Pca2₁ ZrO2 with 9.38% Be on cation sites, compensated by vacancies on 4.69% of O sites (fully relaxed (zero stress), one Zr29Be3O61 SQS realization, single ferroelectric domain, Voigt axes 1 ∥ long lattice vector and 3 ∥ P counted from fluorite) was studied in DFT-LDA (remark: not checked against measurements; the polar phase is strongly distorted; a more distorted form of the stress-free polar phase is lower), where its elastic stiffness C11 equals 334 GPa, its elastic stiffness C22 equals 349 GPa, its elastic stiffness C33 equals 347 GPa, its elastic stiffness C23 equals 121 GPa, its elastic stiffness C13 equals 123 GPa and its elastic stiffness C12 equals 140 GPa.
Within r2SCAN+rVV10, wurtzite ZnO with Ca on 41.7% of the cation sites (stress-free, one quasi-random Zn28Ca20O48 cell, single domain) (remark: not checked against measurements) is found to have an elastic stiffness C11 of 155 GPa, an elastic stiffness C12 of 113 GPa, an elastic stiffness C13 of 94 GPa, an elastic stiffness C33 of 95 GPa and an elastic stiffness C44 of 40 GPa.
wurtzite GaN with In on 16.7% of the cation sites ((0001) film at -3% biaxial strain, one quasi-random Ga40In8N48 cell, single domain) was studied in r2SCAN meta-GGA (remark: not checked against measurements), where its elastic stiffness C11 equals 373 GPa, its elastic stiffness C12 equals 170 GPa, its elastic stiffness C13 equals 110 GPa, its elastic stiffness C33 equals 421 GPa and its elastic stiffness C44 equals 80 GPa.
Within r2SCAN meta-GGA, wurtzite AlN with La on 25% of the cation sites, with the dopants confined to every second basal plane (stress-free, Al36La12N48 cell, single domain) (remark: not checked against measurements) is found to have an elastic stiffness C11 of 233 GPa, an elastic stiffness C12 of 109 GPa, an elastic stiffness C13 of 93 GPa, an elastic stiffness C33 of 271 GPa and an elastic stiffness C44 of 31 GPa.
wurtzite Al0.75Sc0.25N with 8.33% Ga on the cation sublattice ((0001) film, equibiaxial strain +1%, one SQS realization (Al32Sc12Ga4N48), single polarization domain) was studied in DFT-LDA (remark: not checked against measurements), where its elastic stiffness C11 equals 314 GPa, its elastic stiffness C12 equals 147 GPa, its elastic stiffness C13 equals 133 GPa, its elastic stiffness C33 equals 213 GPa and its elastic stiffness C44 equals 106 GPa.
Within DFT-LDA, polar orthorhombic (Pca21) ZrO2 ((001) film at -2% biaxial strain, single domain, axis 1 the long one and 3 along the polarization as counted from fluorite) (remark: not checked against measurements) is found to have an elastic stiffness C11 of 463 GPa, an elastic stiffness C22 of 399 GPa, an elastic stiffness C33 of 409 GPa, an elastic stiffness C23 of 153 GPa, an elastic stiffness C13 of 153 GPa and an elastic stiffness C12 of 214 GPa.
Within HSE06 hybrid DFT, polar orthorhombic (Pca21) ZrO2 with Sc on 6.25% of the cation sites and F on 3.12% of the anion sites (fully relaxed (zero stress), one Zr30Sc2O62F2 SQS realization, single ferroelectric domain, Voigt axes 1 ∥ long lattice vector and 3 ∥ P counted from fluorite) (remark: not checked against measurements) is found to have an elastic stiffness C11 of 344 GPa, an elastic stiffness C22 of 394 GPa, an elastic stiffness C33 of 391 GPa, an elastic stiffness C23 of 128 GPa, an elastic stiffness C13 of 96 GPa and an elastic stiffness C12 of 130 GPa.
Hf0.5Zr0.5O2 in the polar orthorhombic Pca2_1 phase (Hf16Zr16O64 SQS (one configuration), (001) film, in-plane strain +3% biaxial, single domain, long axis labelled 1, polarization axis labelled 3 with its sense taken from the fluorite parent) was studied in r2SCAN meta-GGA (remark: not checked against measurements), where its elastic stiffness C11 equals 87 GPa, its elastic stiffness C22 equals 341 GPa, its elastic stiffness C33 equals 333 GPa, its elastic stiffness C23 equals 92 GPa, its elastic stiffness C13 equals 14 GPa and its elastic stiffness C12 equals 0.0 GPa.
Pca2₁ HfO2 with 6.25% Dy on cation sites, compensated by vacancies on 1.56% of O sites (fully relaxed (zero stress), one Hf30Dy2O63 SQS realization, single ferroelectric domain, Voigt axes 1 ∥ long lattice vector and 3 ∥ P counted from fluorite) was studied in HSE06 hybrid DFT (remark: not checked against measurements), where its elastic stiffness C11 equals 357 GPa, its elastic stiffness C22 equals 401 GPa, its elastic stiffness C33 equals 398 GPa, its elastic stiffness C23 equals 129 GPa, its elastic stiffness C13 equals 105 GPa and its elastic stiffness C12 equals 139 GPa.
w-GaN with Ca at 12.5% of the metal sites and charge-balancing vacancies at 4.17% of the N sites (σ = 0, monodomain, single SQS configuration, Ga42Ca6N46) was studied in HSE06 hybrid DFT (remark: not checked against measurements), where its elastic stiffness C11 equals 257 GPa, its elastic stiffness C12 equals 104 GPa, its elastic stiffness C13 equals 93 GPa, its elastic stiffness C33 equals 269 GPa and its elastic stiffness C44 equals 72 GPa.
Within r2SCAN meta-GGA, wurtzite Al0.67Sc0.33N alloyed with Mg and Hf at 4.17% and 4.17% of the cation sites, respectively (σ = 0, monodomain, single SQS configuration, Al28Sc16Hf2Mg2N48) (remark: not checked against measurements) is found to have an elastic stiffness C11 of 296 GPa, an elastic stiffness C12 of 145 GPa, an elastic stiffness C13 of 132 GPa, an elastic stiffness C33 of 192 GPa and an elastic stiffness C44 of 100 GPa.
wurtzite GaN with 8.33% Sb on the cation sublattice (σ = 0, monodomain, single SQS configuration, Ga44Sb4N48) was studied in DFT-LDA (remark: not checked against measurements), where its elastic stiffness C11 equals 304 GPa, its elastic stiffness C12 equals 119 GPa, its elastic stiffness C13 equals 104 GPa, its elastic stiffness C33 equals 356 GPa and its elastic stiffness C44 equals 85 GPa.